Computed values

Q: What does a fit to the RPA's screening (on r²SCAN's bands) give for Ba9Hg2Te9 in I4/mmm?
A: The inverse screening length is 1.13 Å⁻¹.

Task: estimate the HSE06 result for CuCdAl2Si3BN8 in No. 7.
Answer: average volume per atom 9.8 Å³ per atom

Q: What does r²SCAN+rVV10 give for K2Pt2Zn3C6 in No. 164?
A: The average volume per atom is 16.7 Å³ per atom.

Q: What does r²SCAN+rVV10 give for the (311) surface plane of PtTlBi in No. 216?
A: The E_surf is 0.70 J m⁻².

Task: estimate the r²SCAN+U result for FeVO4 in No. 63.
Answer: theoretical lowest direct bandgap 2.42 eV
As measured, FeVO4 (phase I, P-1) has a band gap of 2.1 eV.

Task: estimate the r2SCAN result for RuO3 in No. 167 (remark: the magnetic order is undecided).
Answer: largest atomic magnetic moment 0.58 μB, spontaneous magnetization 0.00 T, absolute spin polarisation at the Fermi level 0.00 % and energy by which FM order is favored over the best competing order -1.3 meV per magnetic atom

Q: What does r²SCAN+rVV10 give for NaAlSi2N4 in No. 7?
A: The average volume per atom is 10.4 Å³ per atom.

Task: estimate the r2SCAN result for the (10-13) surface of FeRh3Zn2 in P-3m1.
Answer: workfunction 4.65 eV

Q: What does r2SCAN give for KAs3O6 in No. 205 (spin polarization neglected)?
A: The average volume per atom is 13.4 Å³ per atom.

Task: estimate the r2SCAN result for the (0001) surface plane of Ti2Tl2N in No. 194.
Answer: E_surf 0.79 J m⁻²

Task: estimate the r²SCAN+rVV10 result for InW2N3 in No. 187.
Answer: K0 253 GPa

Q: What does r2SCAN give for IrBe2Al in Fm-3m?
A: The K0 is 189 GPa.